Simulation summary

| Formula | Symmetry | System | Theory | Remark | Result | expt. |
|---|---|---|---|---|---|---|
| InSc2F9 | Cmmm | - | PET-MAD-S 1.6 (machine-learned potential) | without LO-TO splitting | highest optical phonon frequency at Γ 637 cm⁻¹ | - |
| Hf2Zr4CN5 | P3m1 | - | PBEsol | - | a 3.222 angstrom; c-axis lattice parameter 15.77 angstrom; ρ 9.418 g/cm^3; mean nearest-neighbour (NN) spacing 2.263 angstrom | - |
| ordered Cd0.2Zn0.8Te | I-4m2 | ε_[001] = +1%, uniaxial | PET-OMAD-S (machine-learned potential) | - | cell volume per atom 29.3 Å^3/atom | - |
| CdZn3S2Se2 | P3m1 | -2.4% biaxial strain in the (0001) plane | WC | - | computed direct band gap 0.575 eV | - |
| tantalum vanadium oxide TaVO4 | Cmmm | - | PBE | - | average DOS within approximately ±0.2 eV of the Fermi level 0.538 states/eV per atom; DOS spin polarization near EF 90.62 %; max. atomic spin moment ms 1.698 μ_B | - |
| CuRh2P2I2 | F-43m | - | LDA | doubtful: it includes the strain energy of another functional's geometry | ΔHf -0.23 eV atom⁻¹ | - |
| intermetallic TiMoCo4 | F-43m | - | PET-OMat-S (machine-learned potential) | without LO-TO splitting | highest optical phonon frequency at Γ 377 cm⁻¹ | - |
| ordered Al1.5Ga0.5O3 | R3 | - | PBEsol | - | ρ 4.649 g/cm^3; mean nearest-neighbour (NN) spacing 1.872 angstrom; a 4.826 angstrom; c-axis lattice parameter 13.11 angstrom; mean bond length between the Al site and its 6 nearest neighbours 1.918 angstrom | - |
| indium sulfide InS | P63/mmc | input structure in space group P63/mmc | PBE+D3(BJ) | - | ΔHf -0.61 eV atom⁻¹ | InS (Pnnm): formation enthalpy -138.1 kJ/mol (298.15 K) |
| InBNAs | P3m1 | - | LDA | - | ΔHf 0.29 eV atom⁻¹ | - |
| yttrium gallium nitride YGaN2 | R-3m | - | PBEsol | - | elastic Debye temperature θD 392.3 K | - |
| ordered W0.5Mo0.5N | P3m1 | - | LDA | - | average DOS within approximately ±0.4 eV of the Fermi level 0.382 states/eV per atom | - |
| neodymium iron oxide NdFeO3 | Pm-3m | at 15 gigapascals | PBEsol | not the ground state | net magnetization 1.15 μB/atom | - |
| cesium copper indium iodide Cs2CuInI6 | Fm-3m | at 4 gigapascals | MACE-MPA-0+D3(BJ) (machine-learned potential) | without LO-TO splitting | highest optical phonon frequency at Γ 163 cm⁻¹ | - |
| ordered W0.25Mo0.75S0.25Se1.75 | - | sheet, under an in-plane biaxial strain of +1% | r²SCAN | doubtful | IP 5.69 eV | - |
| intermetallic Au5CuSn2 | Pmm2 | - | PBEsol | - | average DOS within approximately ±0.2 eV of the Fermi level 0.296 states/eV per atom | - |